Simulation summary

According to r²SCAN, Li5Ru6Rh4Si5 (I4/mmm) has a theoretical density of 8.31 g/cc, a cohesive energy (E_coh) of 5.09 eV per atom and a Fermi-level density of states of 0.66 per eV per atom.
According to r²SCAN+rVV10, VS (P6_3/mmc) has a theoretical density of 4.46 g/cc, a decomposition energy (negative if stable) of -101 meV/atom and a cohesive energy (E_coh) of 5.34 eV per atom. Experiment gives it a density of 4.89 g/cm³ (hexagonal, theoretical density).
At the r²SCAN level, CoNiAl2 (Fm-3m) shows a theoretical density of 6.09 g/cc, a decomposition energy (negative if stable) of -8 meV/atom, a cohesive energy (E_coh) of 4.75 eV per atom and a Fermi-level density of states of 0.21 per eV per atom.
According to r²SCAN, LaNi5Sn (P6_3/mmc) has a theoretical density of 8.86 g/cc, a decomposition energy (negative if stable) of 23 meV/atom, a cohesive energy (E_coh) of 4.64 eV per atom and a Fermi-level density of states of 0.69 per eV per atom.
According to GGA-PBE, Zr3Si2OS3 (P4/nmm) has a theoretical density of 5.07 g/cc, a decomposition energy (negative if stable) of 17 meV/atom, a cohesive energy (E_coh) of 6.09 eV per atom and a Fermi-level density of states of 0.13 per eV per atom.
According to r²SCAN+rVV10, TlF3 (R-3c) has a theoretical density of 7.21 g/cc, a decomposition energy (negative if stable) of 64 meV/atom and a cohesive energy (E_coh) of 3.21 eV per atom. Experimentally, TlF3 (Pnma) has a density of 8.65 g/cm³ (298 K).
At the r²SCAN level, Li4RhH5 (I4/mmm) shows a theoretical density of 2.73 g/cc, a decomposition energy (negative if stable) of 75 meV/atom, a cohesive energy (E_coh) of 2.74 eV per atom and a Fermi-level density of states of 0.14 per eV per atom. In the lab, Li4RhH5 (orthorhombic, Cmcm) shows a density of 2.895 g/cm³ (single crystal, X-ray density from unit cell, single-crystal X-ray diffraction).
According to r²SCAN, Y5Mg9Ga4 (Amm2) has a theoretical density of 3.71 g/cc, a decomposition energy (negative if stable) of 71 meV/atom, a cohesive energy (E_coh) of 2.97 eV per atom and a Fermi-level density of states of 0.48 per eV per atom.
According to r²SCAN+D4, RhTeCl (P63mc) has a theoretical density of 6.30 g/cc.
According to r²SCAN+rVV10, calcite-type CoCO3 has a theoretical density of 4.32 g/cc, a decomposition energy (negative if stable) of -77 meV/atom and a cohesive energy (E_coh) of 5.68 eV per atom. As measured, it has a density of 4.2 g/cm³.
According to r²SCAN, SrIr2Ge2 (P4/nmm) has a theoretical density of 10.91 g/cc, a decomposition energy (negative if stable) of 59 meV/atom, a cohesive energy (E_coh) of 5.42 eV per atom and a Fermi-level density of states of 0.40 per eV per atom.
According to r²SCAN, CaTl3 (Pm-3m) has a theoretical density of 9.68 g/cc, a decomposition energy (negative if stable) of -10 meV/atom and a Fermi-level density of states of 0.50 per eV per atom.
At the r²SCAN level, Ti2Ta2AlC3 (P63/mmc) shows a theoretical density of 8.66 g/cc, a cohesive energy (E_coh) of 7.26 eV per atom and a Fermi-level density of states of 0.53 per eV per atom.
At the r²SCAN level, TiTaCrB6 (P-6m2) shows a theoretical density of 7.46 g/cc, a decomposition energy (negative if stable) of 6 meV/atom, a cohesive energy (E_coh) of 6.66 eV per atom and a Fermi-level density of states of 0.20 per eV per atom.
At the r²SCAN level, ScPt2Al (Fm-3m) shows a theoretical density of 11.98 g/cc, a cohesive energy (E_coh) of 5.93 eV per atom and a Fermi-level density of states of 0.42 per eV per atom.
According to r²SCAN, Ni2SbTe (P-6m2) has a theoretical density of 8.60 g/cc, a decomposition energy (negative if stable) of 36 meV/atom, a cohesive energy (E_coh) of 3.73 eV per atom and a Fermi-level density of states of 0.59 per eV per atom.
At the r²SCAN level, ScCuSi (P-62m) shows a theoretical density of 4.90 g/cc, a decomposition energy (negative if stable) of -46 meV/atom, a cohesive energy (E_coh) of 4.89 eV per atom and a Fermi-level density of states of 0.16 per eV per atom. In experiments on it, the density is 4.85 g/cm³ (Fe2P type, X-ray density, X-ray powder diffraction).
According to r²SCAN+rVV10, anti-CdCl2-type Cs2O (R-3m) has a theoretical density of 4.89 g/cc and a cohesive energy (E_coh) of 2.66 eV per atom. Experimentally, Cs2O (R-3m) has a density of 4.65 g/cm³ and a cohesive energy of 2.47 eV per atom (atomization enthalpy at 298 K, from measured heats, thermochemical cycle).
At the r²SCAN level, ScHfCuZn (P4/nmm) shows a theoretical density of 8.37 g/cc, a cohesive energy (E_coh) of 4.18 eV per atom and a Fermi-level density of states of 0.766 per eV per atom.
According to r²SCAN+rVV10, YMg3As3 (R3m) has a theoretical density of 3.86 g/cc, a decomposition energy (negative if stable) of 58 meV/atom and a cohesive energy (E_coh) of 3.73 eV per atom.
At the r²SCAN+rVV10 level, V2OSe2 (I4/mmm) shows a theoretical density of 5.06 g/cc, a decomposition energy (negative if stable) of 80 meV/atom and a cohesive energy (E_coh) of 5.12 eV per atom.
According to r²SCAN, NbMnB4 (Pbam) has a theoretical density of 6.22 g/cc, a cohesive energy (E_coh) of 6.16 eV per atom and a Fermi-level density of states of 0.30 per eV per atom.
According to r²SCAN, NaBiTc2O6 (R3) has a theoretical density of 7.25 g/cc, a decomposition energy (negative if stable) of 16 meV/atom and a cohesive energy (E_coh) of 4.90 eV per atom.
According to r²SCAN, ScRhSi2 (Cmcm) has a theoretical density of 5.62 g/cc, a decomposition energy (negative if stable) of 50 meV/atom, a cohesive energy (E_coh) of 5.60 eV per atom and a Fermi-level density of states of 0.24 per eV per atom. As measured, ScRhSi2 (ordered YZn3 type, Pnma) has a density of 5.62 g/cm³ (from lattice constants, X-ray diffraction).